Computed values

## a-InGaZnO₄ (low density, 4.75 g/cc), O atom (bonded to 2 In, 1 Ga and 1 Zn; 2.56 Å from the defect) at interstitial H (charge +1; as a hydroxyl; nearest metals In at 2.5 Å, In at 2.5 Å, Zn at 2.6 Å, In at 2.7 Å and In at 2.7 Å)
r2SCAN results
remark: such values missed their lab check; a learned potential made the glass
quadrupole coupling C_Q of ¹⁷O: 3.52 MHz
field-gradient asymmetry η: 0.10

## pristine W(110), C atom (in C8H23HfN4; bonded to 2 H and N, and to 3 W of the surface) of reacted Hf(NMe2)4 (split into C8H23HfN4 (on W) and H (on W)), coverage 0.88 per nm²
r2SCAN on r2SCAN+rVV10 geometries results
remark: other products may be lower
Bader charge of C (ground state): -0.15 e
Bader charge of C (with the core hole, counting its charge): -0.90 e
adsorbate's gain of Bader electrons with the core hole (which overstates the charge transfer): 0.70

## amorphous indium gallium oxide with an atomic In:Ga ratio of 3:1, Ga atom (neighbours O at 1.81, 1.84, 1.85 and 1.92 Å; nearest metal In at 3.09 Å; 2.06 Å from the defect) at an O vacancy (charge +2; the missing O was bonded to 1 In and 2 Ga; nearest metals Ga at 2.1 Å, In at 2.3 Å, Ga at 2.8 Å, In at 3.4 Å and Ga at 3.4 Å)
r2SCAN ΔSCF results
remark: not checked against measurements; a learned potential made the glass; includes a lasting rearrangement of the glass; without the cell's charged background, about 0.2 eV higher per unit of positive charge
core-level Ga 2p binding-energy shift (relative to its element's mean in the defect-free film): 0.43 eV

## Al–Si co-doped polar o-phase HfO₂ (Pca2_1) with Al on 6.25% and Si on 3.12% of cation sites, compensated by vacancies on 1.56% of O sites, stress-free, one quasi-random Hf29Al2SiO63 cell, uniform polarization reversal with the polar and spacer layers swapping roles
r2SCAN+rVV10 results
mean travel of the anions relative to the cations: 0.389 Å
effective charge of an anion over its travel: -1.94 e

## amorphous indium gallium zinc oxide with an atomic ratio of In:Ga:Zn = 3:1:1, In atom (bonded to 6 O; 3.71 Å from the defect) at an O vacancy (charge 0; the missing O was bonded to 2 In, 1 Ga and 1 Zn; nearest metals In at 1.4 Å, Ga at 1.7 Å, Zn at 2.5 Å, In at 2.5 Å and In at 3.7 Å)
r2SCAN results
remark: not checked against measurements; a learned potential made the glass; with the core hole its sign may differ
initial-state In 1s binding-energy shift (relative to its element's mean in the defect-free film): -0.03 eV
initial-state In 1s binding-energy shift (relative to the same atom without the defect): 0.04 eV

## 4H phase of LaAlO₃, stress-free
LDA results
remark: not checked against measurements; the 4H hexagonal cell's phonons weren't tested
energy relative to the perovskite phase: 440.0 meV per formula unit

## CH2C(CH2)OH adsorbed on Cu(111)
optB88-vdW//rev-vdW-DF2 results
remark: the same calculation in rev-vdW-DF2 missed its lab check
formation energy (against CH4(g), H2O(g) and H2(g)): 3.29 eV

## gas-phase dissociative electron attachment e⁻ + Mg(iPr)Cl → MgCl⁻ + iPr
B2GP-PLYP-D3(BJ)//ωB97X-D3(BJ) results
remark: not checked against measurements
thermochemical threshold energy at 0 K: 0.64 eV

## (-111)-oriented β-ZrF₄ surface, ligand transfer F* + BCl3 → Cl* + BFCl2, which hands Cl to a top Zr atom (originally bonded to 6 F), 1.80 nm² cell
RPBE//r2SCAN+rVV10 results
remark: not checked against measurements
adsorption energy before reaction (negative if bound): 0.39 eV
reaction energy (from the separated reactants to the separated products): -0.19 eV
reaction energy (from the separated reactants to the adsorbed products, before desorption): 0.05 eV
desorption energy of the gaseous product: -0.24 eV

## the gas-phase dissociative electron attachment e⁻ + GeH3Me → GeH3⁻ + CH3
r2SCAN-D4//ωB97X-D3(BJ) results
remark: not checked against measurements
thermochemical threshold energy at 0 K: 1.48 eV

## surface reaction NH₃(ads) → NH₂(ads) + H(ads) on Cp-covered Ru(0001) (1.3 Cp nm⁻²), 1.59 nm² cell
harmonic transition-state theory on rev-vdW-DF2 results
remark: this method missed its lab check on clean surfaces' barriers
log10 of the forward rate constant in s⁻¹ (200 °C): 2.6
log10 of the forward rate constant in s⁻¹ (300 °C): 4.4
log10 of the forward rate constant in s⁻¹ (400 °C): 5.7
log10 of the backward rate constant in s⁻¹ (300 °C, per site at unit coverages): 1.6

## PCl₂⁺ + F + 2e⁻ channel in electron ionization of gaseous PFCl₂
B2GP-PLYP-D3(BJ)//ωB97X-D3(BJ) results
remark: not checked against measurements
thermochemical threshold energy at 0 K: 13.51 eV

## formation of the SiH₃⁺ fragment ion via e⁻ + As(SiH₃) → As + SiH₃⁺ + 2e⁻ in the gas phase
ωB97M-V//ωB97X-D3(BJ) results
remark: not checked against measurements
thermochemical threshold energy at 0 K: 10.46 eV

## aminated monoclinic HfO2(001), with 3.8 bridging NH2 and 3.8 bridging OH per nm², after replacing 3.8 NH2 per nm² by F, 1.05 nm² cell
HSE06//r2SCAN+rVV10 results
remark: the starting surface has a lower form
highest occupied level of the slab (relative to vacuum): -7.95 eV
lowest unoccupied level of the slab (relative to vacuum): -2.68 eV

## H-containing amorphous SiOCN (11 at.% H, simulated as Si₄₀O₄₀N₁₈C₁₀H₁₄), one HCl molecule, at one cell's bottleneck, centred 1.96 Å from the nearest atom of the undisturbed glass, closest contact H to O 2.07 Å, at the transition state
r2SCAN+rVV10 results
remark: the glass is a bond-switching model; for the intact gas, which may also react with the glass
harmonic wavenumber of the guest with the glass held still (highest mode): 2860 cm-1
harmonic wavenumber of the guest with the glass held still (2nd highest mode): 440 cm-1
harmonic wavenumber of the guest with the glass held still (3rd highest mode): 240 cm-1
harmonic wavenumber of the guest with the glass held still (4th highest mode): 140 cm-1
harmonic wavenumber of the guest with the glass held still (5th highest mode): 110 cm-1

## gaseous Te2, name: ditellurium
ωB97X-D3(BJ) results
zero-point energy: 0.018 eV
harmonic wavenumber: 296 cm-1

## gas-phase reaction SiMe3Cl → SiMe2Cl + Me
a collision-limit estimate on CCSD(T)//PBE0-D3(BJ) results
remark: not checked against measurements
log10 of an upper bound on the high-pressure rate constant in s⁻¹ (200 °C): -23.7
log10 of an upper bound on the high-pressure rate constant in s⁻¹ (300 °C): -16.2
log10 of an upper bound on the high-pressure rate constant in s⁻¹ (400 °C): -11.0

## beta-silicon nitride (P6₃/m, No. 176), H interstitial defect paired with a H interstitial defect (Hᵢ–Hᵢ), in its lowest form at each charge
HSE06 results
remark: the pair may not be bound; not checked against measurements
lowest principal value of the elastic dipole (positive if it expands the crystal) (charge -2, Fermi level at the valence band top): 6.0 eV
middle principal value of the elastic dipole (positive if it expands the crystal) (charge -2, Fermi level at the valence band top): 13.2 eV
highest principal value of the elastic dipole (positive if it expands the crystal) (charge -2, Fermi level at the valence band top): 18.4 eV

## amorphous SiO₂ with 4.1 OH/nm², reaction O-H* + MoOCl4 → O-MoOCl3* + HCl at a full inhibitor layer of bis(dimethylamino)dimethylsilane (bound by SiMe2(NMe2)2 + H* → SiC4H12N* + C2H7N; 2.1 per nm²), less one molecule per cell,, 1.45 nm² cell
HSE06-D3(BJ)//r2SCAN+rVV10 results
remark: not checked against measurements; its electronic state is in doubt; one patch of a glass that a learned potential made; the reference layer relaxed to a lower form; the slab has a lower form
transition-state energy (relative to the separated reactants): 0.22 eV
shift of the transition-state energy by the inhibitor (inhibited less uninhibited surface, each at its best site): 0.63 eV

## Si₀.₅Ge₀.₅(100)-(2×1) with H-capped dimers (one H per dimer atom) and adsorbed InCl₃, coverage 0.82 per nm², intact
r2SCAN+rVV10 results
remark: one random arrangement of the alloy; at best metastable, as a reacted form is lower in r2SCAN+rVV10
shortest bond from adsorbate In to surface H: 1.97 Å
largest change in In-Cl bond length on adsorption: 0.046 Å

## NH2 adsorbed on GaN(0001), with NH2 on three in four of the top Ga atoms and NH3 on the rest, coverage 0.95 per nm², intact
HSE06-D3//r2SCAN+rVV10 results
remark: not checked against measurements; the slab has an unscreened polarization field
adsorption energy (negative if bound): -0.21 eV

## H-capped (001) face of silicon with 2×1 periodicity, loss peak (mostly the Si-H stretch of SiH bonded to three Si) in the infrared difference spectrum (after less before, reacting groups only, field normal to the surface, 20 cm-1 line width) of the step BH3(g) + H* → BH2* + H2(g) (at a surface Ge atom next to Si), 2.4 nm² cell
r2SCAN+rVV10 results
remark: the product may have lower forms
harmonic wavenumber: 2157 cm-1

## one Mg atom on free-standing monolayer 1H-WSe2 with O in place of one Se of the upper face, where it lands from above, in a periodic sheet of 81 atoms
HSE06+rVV10 on r2SCAN+rVV10 geometries results
highest filled level relative to the vacuum (on the atom's side): -4.51 eV
lowest empty level relative to the vacuum (on the atom's side): -3.59 eV

## MoF(OH)⁺ + F + 2e⁻ channel in electron ionization of gaseous MoF₂(OH)
B2GP-PLYP-D3(BJ)//ωB97X-D3(BJ) results
remark: not checked against measurements
thermochemical threshold energy at 0 K: 13.29 eV

## bare Mo(110), reaction IMe → C5H7N2* + H* (by C-H scission; IMe = 1,3-dimethylimidazol-2-ylidene), 1.12 nm² cell
r2SCAN+rVV10 results
remark: not checked against measurements
reaction energy (from the separated reactants to the adsorbed products, with the surface annealed): -4.09 eV

## t-ZrO₂ (101) slab in vacuum (P42/nmc, 5 cation layers), indexed on a 3.6 × 3.6 × 5.2 Å cell, with 4 HF taken up on each face per 45 Å² cell
r2SCAN+rVV10 results
remark: not checked against measurements
surface energy (mean of both faces, relative to the crystal and free HF at 0 K): -0.9 J/m²
energy relative to the bulk monoclinic (P21/c) phase and free HF at 0 K: -204.2 meV per cation
energy of the crystal that it was cut from relative to the bulk monoclinic (P21/c) phase: 60.9 meV per cation
energy change from the bare film (per HF taken up, negative if favorable): -1.699 eV

## gas-phase dissociative electron attachment e⁻ + ZnH(NMe2) → ZnH⁻ + NMe2
B2GP-PLYP-D3(BJ)//ωB97X-D3(BJ) results
remark: not checked against measurements
thermochemical threshold energy at 0 K: 2.28 eV

## reaction NbCp(CO)4(g) + Si2H6(g) → NbSi2(s) + 5/3 CH3CCH(g) + 4 CO(g) + 13/6 H2(g)
RPBE//rev-vdW-DF2 results
remark: this method missed its lab check, putting depositions too far uphill
electronic reaction energy: 3.52 eV
reaction free energy with each gas at 1 bar (200 °C): -0.62 eV
reaction free energy with each gas at 1 bar (300 °C): -1.42 eV
reaction free energy with each gas at 1 bar (400 °C): -2.21 eV

## hydroxylated β-Ga2O3(010), with 5.8 terminal OH and 5.8 bridging OH per nm², reaction O-H* + Zr(NMe2)4 → O-Zr(NMe2)3* + HNMe2 (first ligand exchange), 1.37 nm² cell
RPBE//r2SCAN+rVV10 results
remark: r2SCAN+rVV10 missed its lab check on barriers; a barrierless path may exist; other bonds change too
activation barrier (from the start of the path): 0.27 eV
transition-state energy (relative to the separated reactants): 1.02 eV
reverse barrier (from the adsorbed products): 0.92 eV
overall barrier (largest rise from any state to a later one, desorption included): 1.02 eV

## the aqueous reaction HBr + Zr(OH)3(OZr(OH)3) → ZrBr(OH)3 + Zr(OH)4, undissociated molecules at 1 mol/L in pure water, no explicit solvent
ωB97M-V/SMD//B3LYP-D4 results
remark: checked against only a few measurements
Gibbs energy of reaction at 25 °C: -37.9 kJ/mol
electronic energy of reaction: -26.0 kJ/mol

## 4H-SiC (P63mc), Ti on Si's site next to a vacancy of C, 4H polytype, charge +1, spin 1/2, on the hexagonal site of C and the quasi-cubic site of Si, about Cs symmetry, nucleus: C with 4 Si at 1.86 to 1.89 Å, 3.64 Å from the atom with the most spin, mean of 2 alike
DD-PBE0 on HSE06 geometries results
isotropic ¹³C hyperfine coupling a: 10.2 MHz
axial ¹³C hyperfine coupling b (A∥ = a + 2b): 2.61 MHz
net spin on the atom (in its Voronoi cell): 0.027 electrons

## WF₆ + SiCl₄ → WClF₅ + SiCl₃F (gas-phase ligand exchange)
ωB97X-D3(BJ) results
W-Cl distance (new bond in the first product): 2.26 Å
W-Cl Mayer bond order (new bond in the first product): 1.21
Hirshfeld charge on the W in the first product: 0.91 e
Si-F distance (new bond in the second product): 1.58 Å
Si-F Mayer bond order (new bond in the second product): 1.18
Hirshfeld charge on the Si in the second product: 0.42 e